crystal, system, method, remark, thermochemical threshold energy at 0 K [eV]
reaction Ta(OH)2(g) + e⁻ → Ta(OH)⁻(g) + OH(g), -, B2GP-PLYP-D3(BJ)//ωB97X-D3(BJ), not checked against measurements; a ground state's spin is unsure; spin-contaminated, 5.51
gas-phase electron-impact dissociative ionization e + SiI2 → SiI⁺ + I + 2e, -, PBE0-D3(BJ)//ωB97X-D3(BJ), not checked against measurements, 10.21
gas-phase dissociative electron attachment e⁻ + Sb(NMe2)2 → Sb(NMe2) + NMe2⁻, -, B2GP-PLYP-D3(BJ)//ωB97X-D3(BJ), not checked against measurements; a ground state's spin is unsure, 1.62
the gas-phase dissociative electron attachment e⁻ + Al(NH2)3 → Al(NH2)2⁻ + NH2, -, B2GP-PLYP-D3(BJ)//ωB97X-D3(BJ), not checked against measurements, 3.60
gas-phase dissociative ionization e⁻ + AlMe3(CO) → AlMe3 + CO⁺ + 2 e⁻, -, B2GP-PLYP-D3(BJ)//ωB97X-D3(BJ), not checked against measurements, 14.32
the gas-phase dissociative ionization e⁻ + SiCpF3 → SiCpF2 + F⁺ + 2 e⁻, -, PBE0-D3(BJ)//ωB97X-D3(BJ), not checked against measurements, 24.12
gas-phase dissociative ionization e⁻ + MoCpMe(CO)3 → MoCp(CO)3 + CH3⁺ + 2 e⁻, -, ωB97M-V//ωB97X-D3(BJ), not checked against measurements, 11.67
the gas-phase dissociative ionization e⁻ + ZnMe(OH) → Zn(OH) + CH3⁺ + 2 e⁻, -, B2GP-PLYP-D3(BJ)//ωB97X-D3(BJ), not checked against measurements, 12.94
electron-induced dipolar dissociation of gaseous CrO2(NH2)2 into O⁻ and CrO(NH2)2⁺, -, r2SCAN-D4//ωB97X-D3(BJ), not checked against measurements; the double hybrid and the other functionals disagree; a structure keeps a stray imaginary mode, 11.63
gas-phase dissociative ionization e⁻ + IrMeCl2 → IrMeCl⁺ + Cl + 2 e⁻, -, PBE0-D3(BJ)//ωB97X-D3(BJ), not checked against measurements, 12.24
the gas-phase ion-pair formation e⁻ + Ru(O2CH)3 → Ru(O2CH)2⁺ + O2CH⁻ + e⁻, -, PBE0-D3(BJ)//ωB97X-D3(BJ), not checked against measurements, 8.32
SF4⁻ + O dissociation channel of electron attachment to an isolated SOF4 molecule, -, PBE0-D3(BJ)//ωB97X-D3(BJ), not checked against measurements, 1.99
the gas-phase dissociative electron attachment e⁻ + NiI(NH2) → NiI + NH2⁻, -, PBE0-D3(BJ)//ωB97X-D3(BJ), not checked against measurements, 2.36
the gas-phase dissociative electron attachment e⁻ + MgCl(NHMe) → Mg(NHMe) + Cl⁻, -, ωB97M-V//ωB97X-D3(BJ), not checked against measurements, 1.34
dissociative ionization of gaseous BiCl by electron impact to form Bi⁺ + Cl + 2 e⁻, -, ωB97M-V//ωB97X-D3(BJ), not checked against measurements; an atom's spin-orbit lowering may be too small, 10.34
the gas-phase dissociative ionization e⁻ + CoF(CO)2 → CoF(CO) + CO⁺ + 2 e⁻, -, r2SCAN-D4//ωB97X-D3(BJ), not checked against measurements, 15.01
gas-phase dissociative electron attachment e⁻ + CF2=CFCH=CH2 → C2F3⁻ + C2H3, "parent molecule: 1,1,2-trifluoro-1,3-butadiene", CCSD(T)//ωB97X-D3(BJ), not checked against measurements, 2.94
electron-induced dipolar dissociation of gaseous SiHClI into I⁻ and SiHCl⁺, -, ωB97M-V//ωB97X-D3(BJ), not checked against measurements, 7.91
dissociative electron attachment to gas-phase BOI yielding O⁻ and BI, -, CCSD(T)//ωB97X-D3(BJ), not checked against measurements, 6.97
dissociative ionization of gaseous RuOBr2 into RuOBr + Br⁺ + 2 e⁻ by electron impact, -, B2GP-PLYP-D3(BJ)//ωB97X-D3(BJ), not checked against measurements; a ground state's spin is unsure, 14.98
gas-phase electron-impact dissociative ionization e + SiCl2 → SiCl⁺ + Cl + 2e, -, B2GP-PLYP-D3(BJ)//ωB97X-D3(BJ), not checked against measurements, 11.66
gas-phase dissociative ionization e⁻ + SiF(OMe)2 → SiF(OMe) + OCH3⁺ (rearranged) + 2 e⁻, -, B2GP-PLYP-D3(BJ)//ωB97X-D3(BJ), not checked against measurements, 10.02
IrO⁻ + H dissociation channel of electron attachment to an isolated Ir(O)H molecule, -, B2GP-PLYP-D3(BJ)//ωB97X-D3(BJ), not checked against measurements, 0.98
electron-induced dipolar dissociation of gaseous VBr3 into Br⁻ and VBr2⁺, -, CCSD(T)//ωB97X-D3(BJ), not checked against measurements; some of this molecule's thresholds have a large triples correction, 8.44